Calculated properties

- a single Fe adatom at an A step (with a square microfacet) of Ru(0001): RPBE (remark: the same calculation in r2SCAN+rVV10 missed its lab check on barriers) migration barrier on the upper terrace, by hopping 0.238 eV, step-edge diffusion barrier (hopping along the step's foot) 0.646 eV, activation energy for hopping down over the step edge, starting at the upper edge 0.532 eV, Ehrlich–Schwöbel barrier via hopping (saddle-point energy at the step minus that on the terrace) 0.488 eV, descent saddle-point energy for the exchange mechanism, relative to the upper-edge adsorption site 0.610 eV, Schwoebel barrier for exchange at the step edge (descent saddle less terrace saddle) 0.566 eV
- isolated Zr atom adsorbed at the B-type ledge of Zn(0001) (triangular microfacet geometry): RPBE (remark: the same calculation in r2SCAN+rVV10 missed its lab check on barriers; probably depends on the cell's size) migration barrier on the upper terrace, by hopping 0.854 eV
- single Nb adatom at a square-microfacet (A-type) step on the Pd(111) surface: PBEsol (remark: the same calculation in r2SCAN+rVV10 missed its lab check on barriers; the adatom is metastable, as it's lower once it enters or rearranges the surface) migration barrier on the upper terrace, by hopping 0.073 eV, step-edge diffusion barrier (hopping along the step's foot) 0.808 eV, activation energy for hopping down over the step edge, starting at the upper edge 1.612 eV, Ehrlich–Schwöbel barrier via hopping (saddle-point energy at the step minus that on the terrace) 1.539 eV, descent saddle-point energy for the exchange mechanism, relative to the upper-edge adsorption site 0.264 eV, Schwoebel barrier for exchange at the step edge (descent saddle less terrace saddle) 0.191 eV
- a single Ni adatom at an A step (with a square microfacet) of Al(111): RPBE (remark: the same calculation in r2SCAN+rVV10 missed its lab check on barriers; the adatom is metastable, as it's lower once it enters or rearranges the surface; it may sink or react before it hops) migration barrier on the upper terrace, by hopping 0.090 eV, step-edge diffusion barrier (hopping along the step's foot) 0.716 eV, activation energy for hopping down over the step edge, starting at the upper edge 0.108 eV, Ehrlich–Schwöbel barrier via hopping (saddle-point energy at the step minus that on the terrace) 0.018 eV, descent saddle-point energy for the exchange mechanism, relative to the upper-edge adsorption site 0.108 eV, Schwoebel barrier for exchange at the step edge (descent saddle less terrace saddle) 0.018 eV
- a single Ag adatom at a close-packed step of Rh(100): PBEsol (remark: the same calculation in r2SCAN+rVV10 missed its lab check on barriers) migration barrier on the upper terrace, by hopping 0.512 eV, step-edge diffusion barrier (hopping along the step's foot) 0.332 eV, activation energy for hopping down over the step edge, starting at the upper edge 0.760 eV, Ehrlich–Schwöbel barrier via hopping (saddle-point energy at the step minus that on the terrace) 0.271 eV
- single Pd adatom at a close-packed step on vicinal V(110): RPBE (remark: the same calculation in r2SCAN+rVV10 missed its lab check on barriers; the program warned about an electronic state) migration barrier on the upper terrace, by hopping 0.330 eV, step-edge diffusion barrier (hopping along the step's foot) 0.325 eV, Ehrlich–Schwöbel barrier via hopping (saddle-point energy at the step minus that on the terrace) 0.847 eV, descent saddle-point energy for the exchange mechanism, relative to the upper-edge adsorption site 0.425 eV, Schwoebel barrier for exchange at the step edge (descent saddle less terrace saddle) 0.227 eV
- isolated Pd atom adsorbed at the B-type ledge of Au(111) (triangular microfacet geometry): PBEsol (remark: the same calculation in r2SCAN+rVV10 missed its lab check on barriers) migration barrier on the upper terrace, by hopping 0.105 eV, step-edge diffusion barrier (hopping along the step's foot) 0.476 eV, activation energy for hopping down over the step edge, starting at the upper edge 0.655 eV, Ehrlich–Schwöbel barrier via hopping (saddle-point energy at the step minus that on the terrace) 0.421 eV, descent saddle-point energy for the exchange mechanism, relative to the upper-edge adsorption site 0.320 eV, Schwoebel barrier for exchange at the step edge (descent saddle less terrace saddle) 0.085 eV
- a single Pt adatom at an A step (with a square microfacet) of Zr(0001): PBEsol (remark: the same calculation in r2SCAN+rVV10 missed its lab check on barriers) migration barrier on the upper terrace, by hopping 0.365 eV, step-edge diffusion barrier (hopping along the step's foot) 0.511 eV, activation energy for hopping down over the step edge, starting at the upper edge 1.323 eV, Ehrlich–Schwöbel barrier via hopping (saddle-point energy at the step minus that on the terrace) 1.083 eV, descent saddle-point energy for the exchange mechanism, relative to the upper-edge adsorption site 0.222 eV, Schwoebel barrier for exchange at the step edge (descent saddle less terrace saddle) -0.018 eV